[GGA-PBEsol] RbMgBi (P4/nmm): θD from the mean sound velocity = 160.0 K
[GGA-PBE] fcc Ni: θD from the mean sound velocity = 494.8 K [lab value: Debye temperature = 375 K (coarse-grained)]
[GGA-PBE] SiTeO4 (Cmmm): θD from the mean sound velocity = 592.8 K
[GGA-PBEsol] Ca3GeSe4 (Pmmm): θD from the mean sound velocity = 320.5 K
[DFT-LDA] TiSn3S8 (R-3m): θD from the mean sound velocity = 308.5 K
[BLYP] wurtzite MgTe: θD from the mean sound velocity = 202.6 K
[r²SCAN] GeSi3 (P3m1): θD from the mean sound velocity = 549.0 K
[r²SCAN] perovskite RbMnF3: θD from the mean sound velocity = 375.0 K [lab value: Debye temperature = 375 K (300 K, from elastic constants)]
[GGA-PBEsol] AgAlCl4 (P-42c): θD from the mean sound velocity = 107.3 K
[PET-OMAD-S (machine-learned potential)] RuCu (R-3m): θD from the mean sound velocity = 393.0 K
[GGA-PBE] In2GaSb3 (Cc): θD from the mean sound velocity = 203.8 K
[GGA-PBEsol] SrIn2Ag (P4/mmm): θD from the mean sound velocity = 190.6 K
[r²SCAN] inverse spinel Mg2SnO4 (Imma): θD from the mean sound velocity = 582.7 K
[GGA-PBEsol] Ga2Al2SiO8 (C2/m): θD from the mean sound velocity = 696.5 K
[GGA-PBE] B2 FeCo: θD from the mean sound velocity = 491.0 K
[GGA-PBEsol] MnTe (P6_3/mmc): θD from the mean sound velocity = 234.7 K [lab value: MnTe (hexagonal, P63/mmc): Debye temperature = 160 K]
[r²SCAN] SrCaS2 (P4/mmm): θD from the mean sound velocity = 392.3 K
[DFT-LDA] Sn2Ge5C (R3m): θD from the mean sound velocity = 344.0 K
[GGA-PBE] SnGeS2 (R3m): θD from the mean sound velocity = 247.6 K
[GGA-PBEsol] MnCo3 (Pm-3m): θD from the mean sound velocity = 630.2 K
[GGA-PBE] TiZrC2 (P4/mmm): θD from the mean sound velocity = 775.0 K
[vdW-DF] Li2TaNbO6 (R-3): θD from the mean sound velocity = 598.5 K
[GGA-PBEsol] wurtzite AlAs (P63mc): θD from the mean sound velocity = 374.5 K [lab value: AlAs (sphalerite, F-43m): Debye temperature = 417 K]
[GGA-PBEsol] SnSi4C5 (I-4m2): θD from the mean sound velocity = 881.1 K